Computed values

We ran DFT (r2SCAN) on F on O's site next to a vacancy of Sn in rutile SnO2 (P42/mnm) (in its lowest form at each charge) (remark: not checked against measurements) and found that its relaxation volume (charge state -3, electron reservoir at the VBM) is 8.5 Å3, its relaxation volume in charge state -3 with the Fermi level at the conduction band minimum is -17.3 Å3, its change in formation energy per unit tensile biaxial strain in the (001) plane for charge state -3 with the Fermi level at the valence band maximum is -183 meV/% and its slope of defect formation energy vs. tensile strain, uniaxial stress along [100], charge -3, Fermi level at the valence band edge is -37 meV/%.
When the F–Mg complex (F_{i}–Mg_{Ga}) in wurtzite GaN (P63mc, No. 186) (ground-state configuration in each charge state) is calculated with DD-r²SCAN (remark: not checked against measurements), the relaxation volume (charge state -2, electron reservoir at the VBM) is 11.6 Å3, the relaxation volume in charge state -2 with the Fermi level at the conduction band minimum is -0.4 Å3, the change in formation energy per unit tensile biaxial strain in the (001) plane for charge state -2 with the Fermi level at the valence band maximum is -173 meV/%, the minimum ∂E_form/∂ε over orientations, uniaxial tension along [100] with lateral relaxation, charge state -2, Fermi level at Ev is -63 meV/% and the formation energy change per unit tensile strain under [100] uniaxial stress, highest value over orientations, q = -2, EF at the valence band maximum is -56 meV/%.